Calculated properties

Q: What does HSE06@PBE give for a (110)-oriented ordered Mg₀.₅Zn₀.₅O surface [P4/mmm] (12.6 Å film)?
A: The calculated electronic band gap is 3.24 eV.
When Mg0.5Zn0.5O (alloy) is measured, the band gap is 4.5 eV (film).

Q: What does LDA give for the (110) surface of Heusler MnNi2Ge [Fm-3m] (8.2 Å film)?
A: The work function is 4.46 eV.

Task: estimate the PBEsol result for the (11-20) surface of AgCuI2 [P3m1] (10.8 Å film).
Answer: valence band maximum below the vacuum level 5.02 eV

Task: estimate the HSE06@PBE result for a two-dimensional crystal of ordered InSe₀.₅S₀.₅ [R3m] (1 layer) (remark: doubtful).
Answer: electron affinity (EA) 4.06 eV

Task: estimate the r²SCAN+D3(BJ) result for β-BiI [C2/m].
Answer: ΔEf -0.52 eV/atom
In the lab, it shows a formation enthalpy of -13.33 kcal/mol, or -0.289 eV/atom (298 K).

Task: estimate the PBE result for ordered InP₀.₆Sb₀.₄ [Cm].
Answer: ΔEf -0.16 eV/atom

Q: What does PBE+rVV10L give for zinc blende Si₀.₅Ge₀.₅ (remark: doubtful: it includes the strain energy of another functional's geometry)?
A: The ΔEf is 0.03 eV/atom.

Q: What does PBE+D3(BJ) give for Al1 As1 In2 N2 [Pm]?
A: The density of electronic states g(E) within roughly 0.4 eV on either side of the Fermi level is 0.116 states/eV per atom.

Task: estimate the rVV10 result for a two-dimensional crystal of Fe1 H4 Mn1 O4 [P2/m] (2 layers) (remark: not the ground state).
Answer: maximum local spin moment 4.169 μ_B

Q: What does PBE+D3(BJ) give for a two-dimensional crystal of β-PbO [Pbcm] (2 layers)?
A: The cleaving energy is 0.41 J m-2.

Task: estimate the TPSS result for the (100) surface of Ta2Nb3N5 [C2] (5.2 Å film) (remark: doubtful: it includes the strain energy of another functional's geometry).
Answer: surface energy γ 3.29 J m-2

Task: estimate the vdW-DF-cx result for ordered Sn₀.₅Ge₀.₅C [P3m1].
Answer: calculated largest spacing between adjacent energy levels near the Fermi level 1.470 eV and calculated energy gap between occupied and unoccupied states 1.470 eV